Simulation summary

Compound; Symmetry; Case; Method; Result
MnAg2TeO6; #146; at 600 K; r2SCAN+U; "lattice component of thermal conductivity (κl) 1.3 W/m-K; lattice thermal conductivity κ_pure of isotopically pure material 1.3 W/m-K; lattice thermal conductivity of a polycrystal with 100 nm grains 1.2 W/m-K; lattice thermal diffusivity 0.43 mm²/s; isochoric heat capacity Cv 3.02 MJ/(m³ K); heat-capacity-weighted relative anharmonic linewidth (% of phonon frequency) 6.4"
YScGe2O7; C2; at 300 K; r2SCAN; "lattice component of thermal conductivity (κl) 3.1 W/m-K; lattice thermal conductivity κ_pure of isotopically pure material 3.2 W/m-K; lattice thermal conductivity of a polycrystal with 100 nm grains 2.6 W/m-K; lattice thermal diffusivity 1.3 mm²/s; heat-capacity-weighted relative anharmonic linewidth (% of phonon frequency) 3.0"
CoCaP4O12; #15; at 300 K; r2SCAN+U; "lattice component of thermal conductivity (κl) 2.0 W/m-K; lattice thermal conductivity κ_pure of isotopically pure material 2.0 W/m-K; lattice thermal conductivity of a polycrystal with 100 nm grains 1.7 W/m-K; lattice thermal diffusivity 1.0 mm²/s; heat-capacity-weighted relative anharmonic linewidth (% of phonon frequency) 2.2"
Co(VO)2(PO4)2·4H2O; #2; at 300 K; r2SCAN+U; "lattice thermal conductivity (κl) along [100] 4.2 W/m-K; lattice thermal conductivity κl in the b direction 4.1 W/m-K"
YBO2Te; #36; at 300 K; r2SCAN; "lattice component of thermal conductivity (κl) 6.6 W/m-K; lattice thermal conductivity κ_pure of isotopically pure material 6.7 W/m-K; lattice thermal conductivity of a polycrystal with 100 nm grains 4.8 W/m-K; lattice thermal diffusivity 4.8 mm²/s; heat-capacity-weighted relative anharmonic linewidth (% of phonon frequency) 1.5"
manganese(III) sulfate; #148; at 300 K; r2SCAN+U; "lattice component of thermal conductivity (κl) 2.2 W/m-K; lattice thermal conductivity κ_pure of isotopically pure material 2.2 W/m-K; lattice thermal conductivity of a polycrystal with 100 nm grains 1.7 W/m-K; lattice thermal diffusivity 1.1 mm²/s; heat-capacity-weighted relative anharmonic linewidth (% of phonon frequency) 1.9"
RbZn(HSeO3)2Br; P2/c; at 300 K; r2SCAN; lattice thermal conductivity κl in the b direction 0.62 W/m-K
RbZn2HP2O8; #2; at 300 K; r2SCAN; "lattice component of thermal conductivity (κl) 1.1 W/m-K; lattice thermal conductivity κ_pure of isotopically pure material 1.1 W/m-K; lattice thermal conductivity of a polycrystal with 100 nm grains 0.95 W/m-K; lattice thermal diffusivity 0.60 mm²/s; heat-capacity-weighted relative anharmonic linewidth (% of phonon frequency) 4.1"
calcium tartrate; #20; at 300 K; r2SCAN; "lattice component of thermal conductivity (κl) 2.1 W/m-K; lattice thermal conductivity κ_pure of isotopically pure material 2.1 W/m-K; lattice thermal conductivity of a polycrystal with 100 nm grains 1.8 W/m-K; lattice thermal diffusivity 0.99 mm²/s; heat-capacity-weighted relative anharmonic linewidth (% of phonon frequency) 2.7"
lutetium niobate; #12; at 300 K; r2SCAN; "lattice thermal conductivity (κl) along [100] 2.9 W/m-K; lattice thermal conductivity κl in the b direction 9.2 W/m-K; κ_lat (c axis) 2.8 W/m-K"
Sc5Gd3O12; #230; at 300 K; r2SCAN; "lattice component of thermal conductivity (κl) 2.5 W/m-K; lattice thermal conductivity of a polycrystal with 100 nm grains 1.9 W/m-K; lattice thermal diffusivity 1.0 mm²/s"
OsNa4H6; #167; at 300 K; r2SCAN; "lattice thermal conductivity (κl) along [100] 2.5 W/m-K; lattice thermal conductivity κl in the b direction 2.5 W/m-K"